| Compound | Space group | System | Method | Computed widest gap near the Fermi level [eV] | Computed gap between filled and empty levels [eV] |
|---|---|---|---|---|---|
| BeCdSe₂ | No. 31 | Au dopant on a Be site, 1/8 substitution | HSE06 | 2.042 | 0.000 |